First-principles data

crystal & space group & case & method & remark & result \\
\hline
Nb4CrCN4 & R3m, rhombohedral & - & PET-OMat-S (machine-learned potential) & - & elastic tensor component C44 142.5 GPa; ν_VRH 0.288; aggregate compressional wave velocity VP 7.224 km/s; polycrystalline shear wave velocity 3.942 km/s; Debye temperature from elastic constants 593.8 K \\
Cs2MnS2 & Ibam, orthorhombic & - & GGA-PBE & - & longest S bond length in the first coordination shell 2.453 Å \\
BiSbS3 & - & sheet & HSE & - & computed bandgap 1.3 eV \\
BaPbTi2O6 & Pmm2 & - & GGA-PBE & - & lowest zone-center optical phonon frequency (negative if imaginary) 68.66 cm^-1 \\
GeBiSbTe4 & R-3m, rhombohedral & - & r²SCAN+rVV10 & - & harmonic average of the effective mass of holes over crystal directions 0.125 m₀ \\
NaSr2O6Br & Fm-3m, cubic & on the lattice of NaSr2O6I & GGA-PBE & doubtful & harmonic average of the effective mass of holes over crystal directions 1.563 m₀ \\
FeGa3 & P42/mnm, tetragonal & +2% biaxial strain in the (001) plane, other dimensions held & GGA-PBE & - & harmonic average of the effective mass of holes over crystal directions 1.939 m₀; strain energy Es 9.737 meV atom⁻¹; mean biaxial stress (tension positive) 4.649 GPa \\
Mg5SSe3Te & Imm2, orthorhombic & - & r²SCAN+rVV10 & - & cell volume per atom 27 Å³/atom \\
TiWAl4 & Amm2, orthorhombic & -1% uniaxial strain along [001] & GGA-PBEsol & - & longest Ti bond length in the first coordination shell 2.872 Å; ⟨ε⊥⟩ 0.368 % \\
Ni2GeSi & P21/m & - & GGA-PBEsol & - & cell volume per atom 12 Å³/atom \\
Cs2AuCuO2 & C2/m, monoclinic & - & GGA-PBEsol & - & E_f -0.9 eV atom⁻¹ \\
WMo3Ru12 & Pmm2 & -2% uniaxial strain along [001] & GGA-PBEsol & doubtful & strain energy Es 7.798 meV atom⁻¹ \\